DFT results

With DFT-PBEsol, we obtain for a neutral Hf antisite on the Ir site in HfFeIr₂Co₂Ga₂ (space group P4̄m2, tetragonal) (32-atom cell) a mean outward shift of the defect site's first shell of neighbours of 0.040 Å and a largest shift of a host atom of 0.178 Å.

With DFT-PBEsol, we obtain for a Pd₃Ni₇(1 0 0) slab (space group C2/m, monoclinic) (19.1 Å film) a density of states within about 0.2 eV of the Fermi level of 1.681 states/eV per atom, a spin polarisation near the Fermi level of -78.61 % and a largest spin moment on one atom of 0.848 μB.

Calculations on a Ru-on-Cr substitution in rock salt chromium mononitride (space group Fm3̄m, cubic) (1 in 16) with DFT (r2SCAN) (remark: not the ground state) yield a density of states within about 0.4 eV of the Fermi level of 0.394 states/eV per atom, a spin polarisation near the Fermi level of 93.27 %, a net spin moment of the cell of 44 μB and a largest spin moment on one atom of 2.637 μB.

Calculations on a Hf₂TiCrN₄(1 0 0) slab (space group I4̄m2, tetragonal) (6.6 Å film) with DFT-PBEsol yield a work function of 2.86 eV.

With PET-OMat-S (machine-learned potential), we obtain for a neutral N monovacancy (next to 3 Sc and 1 Sn) in Sc₂ZnSnN₄ (space group Pm, monoclinic) (32-atom cell, from the pure elements) a formation energy of 2.40 eV.

Calculations on the (0 0 1) surface of ZnAs₂ (zinc diarsenide) (space group P2₁/c, monoclinic) (11.7 Å film) with hybrid DFT (HSE06) yield a theoretical smallest direct gap of 0.757 eV. In experiments on bulk ZnAs2 (P21/c), the band gap is 0.92 eV.

With TM, we obtain for a B-on-C substitution (site 3 of 3) in Zr₈C₄O (space group P4̄m2, tetragonal) (1 in 8) a density of states within about 0.4 eV of the Fermi level of 0.536 states/eV per atom.

Calculations on an In-on-Al substitution (site 2 of 3) in Ti₄TaAl₅ (space group P4/mmm, tetragonal) (1 in 20) with DFT (r2SCAN) yield a lattice constant a of 2.821 Å, a lattice constant c of 20.46 Å, a mean distance from the doped site to its 12 nearest neighbours of 2.900 Å and a change in volume per atom of 0.921 %.

With SOGGA11, we obtain for Zr2Ti2Se5S3 (space group Cm) (remark: doubtful: it includes the strain energy of another functional's geometry) a formation energy of -1.27 eV/atom.

Calculations on a neutral V vacancy (site 5 of 5) in V12CuGe3 (space group Pmmm) (32-atom cell) with SOGGA11 yield a density of states within about 0.4 eV of the Fermi level of 1.232 states/eV per atom.

With DFT (LDA), we obtain for a Sc₄PdNi₃(101̄0) slab (space group R3̄m, rhombohedral) (6.5 Å film) a theoretical band gap of 0.00 eV.

With WC, we obtain for a BaAu₂InSn(1 1 0) slab (space group P4/nmm, tetragonal) (9.8 Å film) (remark: doubtful: it includes the strain energy of another functional's geometry) a surface energy of 0.81 J/m2.